Simulation summary

With PBEsol ΔSCF on r2SCAN+rVV10 geometries, we obtain for a surface Ga atom (bonded to 2 As, and to O of the adsorbate; 1.1 Å below the adsorbate-free surface's top heavy atom) beside reacted O3 (split into O2 (on As and Ga) and O (on As and Ga)) on bare In0.5Ga0.5As(110) (coverage 0.69 per nm²) (remark: its lab check passed, but had no case like this; the alloy is an ordered stand-in; other products may be lower) an EB(Ga 2p3/2) − EB(substrate Ga 2p3/2) of 0.41 eV. With r2SCAN ΔSCF on r2SCAN+rVV10 geometries, we obtain for a surface Ga atom (bonded to 3 O, and to Cl of the adsorbate; 0.1 Å below the adsorbate-free surface's top heavy atom; Ga-O 1.76 to 1.87 Å, Ga-adsorbate Cl 2.36 Å) beside reacted SiMe3Cl (split into C3H9Si (on O) and Cl (on Ga)) on β-Ga2O3 (010) surface without adsorbates (coverage 0.73 × 10¹⁴ cm⁻²) (remark: its lab check passed, but had no case like this; the surface is metastable, as it has a lower form; other products may be lower) an EB(Ga 2p3/2) − EB(substrate Ga 2p3/2) of 0.10 eV, an initial-state contribution to the Ga 2p3/2 core-level shift relative to the substrate peak of 0.17 eV and a final-state (screening) contribution to the Ga 2p3/2 binding energy shift from the substrate line of -0.07 eV. With r2SCAN ΔSCF on r2SCAN+rVV10 geometries, we obtain for a Ga atom (in CH3Ga; bonded to C, and to 3 O of the surface) of the adsorbed product of the step O-H* + O-GaMe2* → (O)2GaMe* + CH4 (earlier: GaMe3 binds at O-H and loses Me as CH4) on amorphous InGaZnO4 with 6.9 OH groups/nm² (coverage 0.86 × 10¹⁴ cm⁻²) (remark: not checked against measurements; one small patch, and a learned potential made the glass; the surface is metastable, as it has a lower form; the product may have lower forms) a Ga 2p3/2 BE shift vs. Ga with 3 C neighbors in gaseous Me3Ga of -0.93 eV and an initial-state contribution to the Ga 2p3/2 core-level binding-energy shift relative to Ga bonded to 3 C in gaseous GaMe3 of -0.06 eV. Calculations on a surface Ga atom (bonded to 3 As, and to S of the adsorbate; 0.2 Å below the adsorbate-free surface's top heavy atom) beside the adsorbed product of the step H2S → SH* + H* (H2S dissociates at a bond to H) on clean (110)-oriented GaAs surface (coverage 0.74 × 10¹⁴ cm⁻²) with HSE06 ΔSCF on r2SCAN+rVV10 geometries (remark: its lab check passed, but had no case like this; the product may have lower forms) yield an EB(Ga 2p3/2) − EB(substrate Ga 2p3/2) of -0.07 eV. With PBEsol ΔSCF on r2SCAN+rVV10 geometries, we obtain for a Ga atom (in C2H6Ga; bonded to 2 C, and to C of the surface) of reacted GaMe3 (split into C2H6Ga (on C) and CH3 (on Si)) on clean 4H-SiC(11-20) surface (coverage 0.93 × 10¹⁴ cm⁻²) (remark: not checked against measurements; other products may be lower) a Ga 2p3/2 BE shift vs. Ga with 3 C neighbors in gaseous Me3Ga of -0.58 eV. Calculations on a surface Ga atom (bonded to 3 N, and to Br of the adsorbate; 0.2 Å below the adsorbate-free surface's top heavy atom) beside intact adsorbed HBr on clean (10-10)-oriented GaN surface (coverage 1.01 × 10¹⁴ cm⁻²) with r2SCAN ΔSCF on r2SCAN+rVV10 geometries (remark: its lab check passed, but had no case like this; at best metastable, as a reacted form is lower) yield an EB(Ga 2p3/2) − EB(substrate Ga 2p3/2) of 0.59 eV, an initial-state contribution to the Ga 2p3/2 core-level shift relative to the substrate peak of 0.55 eV and a final-state (screening) contribution to the Ga 2p3/2 binding energy shift from the substrate line of 0.04 eV. With r2SCAN ΔSCF on r2SCAN+rVV10 geometries, we obtain for a Ga atom (in C2H6Ga; bonded to H and C, and to 2 O of the surface) of the adsorbed product of the step O-GaEt2* → O-GaHEt* + CH2=CH2 (earlier: GaEt3 binds at O-H and loses Et as C2H6) on SiO2(101) (α-cristobalite, single SiOH: 4.9 nm⁻²) (coverage 0.61 × 10¹⁴ cm⁻²) (remark: not checked against measurements; the product may have lower forms) a Ga 2p3/2 core-level shift (CLS) vs. gas-phase TEGa Ga bonded to 3 C of 0.47 eV, an initial-state part of the Ga 2p3/2 shift (relative to Ga bonded to 3 C in gaseous GaEt3) of 0.74 eV and a final-state (screening) part of the Ga 2p3/2 shift (relative to Ga bonded to 3 C in gaseous GaEt3) of -0.27 eV. Calculations on a Ga atom (in C2H5Ga; bonded to C, and to 3 N of the surface) of reacted GaEt3 (split into C2H5Ga (on N) and 2 × C2H5 (on Si)) on β-Si3N4 (0001) surface without adsorbates (coverage 0.67 × 10¹⁴ cm⁻²) with HSE06 ΔSCF on r2SCAN+rVV10 geometries (remark: not checked against measurements; the surface is metastable, as it has a lower form; other products may be lower) yield a Ga 2p3/2 core-level shift (CLS) vs. gas-phase TEGa Ga bonded to 3 C of 0.22 eV.